compound	symmetry	case	method	ΔE_sub [eV]
Hf2Cr3Al	R-3m	Zn substituting for Al, 1 in 4	hybrid DFT (HSE06)	0.90